Computed values

Crystal, Symmetry, Case, Method, Remark, Result
SnNi3, "P63/mmc, No. 194", "+1.6% equibiaxial strain in (0001), other strain components zero", DFT-HSE06, without LO-TO splitting, ω_max(Γ) 252 cm^-1
InAuZr, "P63mc, No. 186", -, DFT-HSE06, -, lowest Γ-point phonon frequency excluding acoustic modes (imaginary reported as negative) 67.08 cm^-1
BiFeLa3, "R3m, No. 160", -, DFT-HSE06, without LO-TO splitting, ω_max(Γ) 138 cm^-1
CoTa4Si, "I422, No. 97", -, HSE03+SOC, -, cell volume per atom 15.7 Å³/atom
InHCl, I4/mmm, at 6 GPa, DFT-HSE06, -, calculated smallest valence-to-conduction band gap at the same k-point 3.090 eV
Ga5AlN4P2, P3m1, -, HISS, -, cell volume per atom 13.6 Å³/atom
Sn2HfS4Se2, "Cm, No. 8", ε_biax = +1.2% in the (001) plane, rVV10, -, cell volume per atom 25.1 Å³/atom
ordered In0.75Ga0.25P0.75As0.25, "Pm, No. 6", -, DFT-HSE06, -, unit-cell edge length a 5.852 Å; cell length b 4.121 Å; c lattice constant 8.272 Å; crystal density 4.845 g/cc; average nearest-neighbor distance ⟨dNN⟩ 2.478 Å; conventional unit cell angle β 90.07 °
HgAs4Sb4S, "R3m, No. 160", -, DFT-PBEsol, without LO-TO splitting, ω_max(Γ) 227 cm^-1
HgZn6S6Se, "R3m, No. 160", -, DFT-PBEsol, -, lowest Γ-point phonon frequency excluding acoustic modes (imaginary reported as negative) 23.83 cm^-1
CuCsO, "Cmcm, No. 63", -, AM05, -, heat of formation -0.99 eV atom⁻¹
W2Cr, "C2/m, No. 12", -, TPSS, -, density of states within about 0.2 eV of the Fermi energy 0.572 states/eV per atom
CuNi2Ta, "Pmmm, No. 47", -, DFT-HSE06, -, heat of formation -0.05 eV atom⁻¹
YZrAs2, R-3m, -, DFT-PBEsol, -, elastic constant C13 78.68 GPa; elastic constant C33 158.8 GPa; elastic constant C44 90.44 GPa; Poisson's ratio (Voigt–Reuss–Hill average) 0.253; longitudinal acoustic velocity (polycrystalline average) 5.425 km s⁻¹; vt (polycrystal) 3.121 km s⁻¹
GePdNi2Si2, "P4mm, No. 99", -, PBEsol+DMFT, -, calculated band gap Eg 0.00 eV
KMg4As3, R-3m, -, mTASK, -, calculated band gap Eg 2.30 eV
NbRhNi, I4mm, on the lattice of NbRhAu, DFT-PBEsol, -, density of states within about 0.2 eV of the Fermi energy 0.679 states/eV per atom; Fermi-surface average of vF 2.985 10⁵ m/s; direction-averaged ωp 3.680 eV; Drude ħω_p (ab-plane component) 3.878 eV; intraband plasma frequency ωp (E ∥ c) 3.247 eV; mean ρ0 × λ over crystal directions 14.25 10⁻¹⁶ Ω m²
ScLa3S4, "Pm-3m, No. 221", -, DFT-r2SCAN, -, cell volume per atom 24.0 Å³/atom
IrRu7, "P-6m2, No. 187", -, PET-OMAD-S (machine-learned potential), -, cell volume per atom 13.4 Å³/atom
PdNb3, "Pm-3n, No. 223", -, TPSS, -, cell volume per atom 17.2 Å³/atom
Cd2SiTe4, "I-42m, No. 121", using the Mg2SiTe4 cell parameters, GAM, -, lowest Γ-point phonon frequency excluding acoustic modes (imaginary reported as negative) 39.43 cm^-1; mean electronic dielectric constant ε∞ 7.949; long-wavelength refractive index n∞ averaged over polarisation directions 2.820; birefringence (ne − no) -0.015
B2 rhodium aluminide, "Pm-3m, No. 221", -, TPSS, -, cell volume per atom 13.3 Å³/atom
xenon difluoride, "I4/mmm, No. 139", at 6 GPa, r²SCAN+D3(BJ), -, cell volume per atom 16.9 Å³/atom
AgYS2, "Pmm2, No. 25", -, DFT-r2SCAN, -, heat of formation -1.48 eV atom⁻¹